[DFT (r2SCAN)] TaTi2Sc7N10 (space group P-1, no. 2): net moment = 0.00 μB per atom
[strained cells' levels (r²SCAN, without spin-orbit coupling)] BeBaSiSe4 (space group Ama2, no. 40), temperature: 300, bands: hse06, carriers: holes, doping: 19: holes' deformation potential = 1.5 eV